Q: What does revTPSS give for IrNiGe2Si2 (space group R-3m)?
A: The DOS within ~0.4 eV of E_F is 0.314 states/eV per atom.

Task: estimate the r²SCAN+D3(BJ) result for Bi on the Se site (site 7 of 7) in TaSn3SSe7 (space group Pm) (dopant: Bi, 7.14%).
Answer: DOS within ~0.4 eV of E_F 0.190 states/eV per atom